1. AgSn (P21/m): DFT (r2SCAN) calculated fundamental gap including spin–orbit effects 0.00 eV
2. Ba6AsTe2I3 (C2/m): hybrid DFT (HSE06) calculated fundamental gap including spin–orbit effects 0.00 eV
3. HfTiSbP (P3̄m1, No. 164): DFT (r2SCAN) calculated fundamental gap including spin–orbit effects 0.00 eV
4. GaSn₂Bi (I4̄2d, No. 122): hybrid DFT (HSE06) calculated fundamental gap including spin–orbit effects 0.00 eV
5. Li₄Ni₃SnO₈ (C2/m, No. 12): hybrid DFT (HSE06) calculated fundamental gap including spin–orbit effects 1.73 eV
6. Sc₅Ni₂Sb (I4/mcm, No. 140): DFT (r2SCAN) calculated fundamental gap including spin–orbit effects 0.00 eV
7. MnIrGe (Pnma, No. 62): DFT (r2SCAN) calculated fundamental gap including spin–orbit effects 0.00 eV
8. YScSb2 (R-3m): r2SCAN+rVV10 calculated fundamental gap including spin–orbit effects 0.00 eV
9. La₄AuSeS₂ (P2/m, No. 10): r2SCAN+rVV10 calculated fundamental gap including spin–orbit effects 0.00 eV
10. K2MgU2Te6 (C2/m): r2SCAN+rVV10 calculated fundamental gap including spin–orbit effects 0.00 eV
11. La₆Si₂Te₃Se (C2/m, No. 12): hybrid DFT (HSE06) calculated fundamental gap including spin–orbit effects 0.00 eV
12. Y2NiTe (Cmcm): DFT (r2SCAN) calculated fundamental gap including spin–orbit effects 0.00 eV
13. Y₃Ru₂Sn₇ (Cmmm, No. 65): DFT (r2SCAN) calculated fundamental gap including spin–orbit effects 0.00 eV
14. BaTa₄S₈ (P1̄, No. 2): hybrid DFT (HSE06) calculated fundamental gap including spin–orbit effects 0.00 eV
15. AuGeTe₃ (C2/m, No. 12): r2SCAN+rVV10 calculated fundamental gap including spin–orbit effects 0.00 eV
16. Sr₂Ir₃PtSn₄ (P4̄m2, No. 115): DFT (r2SCAN) calculated fundamental gap including spin–orbit effects 0.00 eV